Computed values

When HfSn3O8 in P2/m is calculated with PBE, the electron band mass is 0.22 m_0.

We ran GLLB-SC on Be₃CdSSe₃ in #160 (remark: doubtful: the result may have an error that comes from the set-up or the analysis) and found that its electron band mass is 0.42 m_0.

When InGa2AlO6 in Cm (+1.6% biaxial strain in the (001) plane, other dimensions held) is calculated with PBEsol, the electron band mass is 0.24 m_0.

We ran PBEsol on Al₃In₂NP₄ in #8 (under biaxial strain of -2% in the (010) plane) (remark: doubtful) and found that its electron band mass is 0.19 m_0.

We ran PW91 on indium telluride chloride (InTeCl) in #186 and found that its electron band mass is 0.44 m_0.

We ran r2SCAN on Ga2AlBN4 in Cm and found that its electron band mass is 0.32 m_0.

We ran LDA on ideal beta-cristobalite germania in #227 and found that its electron band mass is 0.32 m_0.

When ordered Sc₀.₆₂₅Al₀.₃₇₅N in #166 (at 8 GPa) is calculated with PBEsol (remark: doubtful: the gap is so narrow that the bands may be inverted), the electron band mass is 0.30 m_0.

When K2PtC2 in P-3m1 (+1% uniaxial strain along [11-20]) is calculated with r2SCAN (remark: doubtful), the electron band mass is 0.26 m_0.

We ran LDA (VWN) on BiLiCs₂Br₆ in #225 and found that its electron band mass is 0.47 m_0.

We ran r2SCAN on Ge₂Y₂Te₅ in #164 and found that its electron band mass is 0.71 m_0.

When HfZr4O10 in I4/m (+1.5% biaxial strain in the (001) plane, other dimensions held) is calculated with PBEsol (remark: doubtful: the result may have an error that comes from the set-up or the analysis), the electron band mass is 0.80 m_0.

When Ta₂LiKO₆ in #146 is calculated with GLLB-SC, the electron band mass is 0.76 m_0.

When NbTaLi₂O₆ in #148 is calculated with PBEsol, the electron band mass is 0.61 m_0.

We ran PBE on ordered In₀.₂₅Al₀.₇₅N in #156 and found that its electron band mass is 0.25 m_0.

We ran SCAN on Al₂ScGa₃N₆ in #157 ((0001) in-plane biaxial strain of +1%, no out-of-plane cell relaxation) and found that its electron band mass is 0.23 m_0.

We ran PBE+D3 on Ge3Si3N8 in R3 (-1.2% uniaxial strain along [0001]) and found that its electron band mass is 0.37 m_0.

When AlYN₂ in #6 is calculated with PBE, the electron band mass is 0.36 m_0.

When HfSiO4 in Imm2 is calculated with PBEsol, the electron band mass is 0.66 m_0.

We ran vdW-DF on ZrHfBa₂O₆ in #123 (at 4.5 GPa) and found that its electron band mass is 0.50 m_0.

When AlGaCO in #186 is calculated with PBE, the electron band mass is 0.23 m_0.

When Zr₂LaKO₆ in #123 is calculated with PBEsol, the electron band mass is 0.56 m_0.

We ran rSCAN on Ti₂PbCaO₆ in #44 (remark: doubtful) and found that its electron band mass is 0.91 m_0.

We ran PBE on tetragonal PTO in #99 (under biaxial strain of -2.4% in the (110) plane) (remark: doubtful) and found that its electron band mass is 0.87 m_0.

When ordered In₀.₅Ga₀.₅N in #8 (+1.6% strain applied along the [100] axis) is calculated with PBE (remark: doubtful: the gap is so narrow that the bands may be inverted), the electron band mass is 0.05 m_0.

We ran LDA on MoWSe₂Te₂ in #8 (+2.4% strain applied along the [010] axis) and found that its electron band mass is 0.55 m_0.

When AlGa₅P₆ in #157 is calculated with LDA (remark: doubtful), the electron band mass is 0.28 m_0.

We ran TPSS on B₃Al₂Sb₅ in #5 and found that its electron band mass is 0.30 m_0.

We ran PBE+D3 on potassium aurate (KAuO₂) in #63 (-2% strain applied along the [001] axis) (remark: doubtful: the k-points may have missed a band edge, or a crossing of bands) and found that its electron band mass is 1.07 m_0.

When YScIn2N4 in R-3m (R-3m order with 33% unlike pairs) is calculated with PBEsol, the electron band mass is 0.37 m_0.

We ran LDA on Ba2CaWO6 in I4/m (-4.5% biaxial strain in the (110) plane, other dimensions held) and found that its electron band mass is 0.74 m_0.

We ran PBEsol on Ni₃Pd₃Rb₄S₈ in #5 (remark: doubtful) and found that its electron band mass is 1.09 m_0.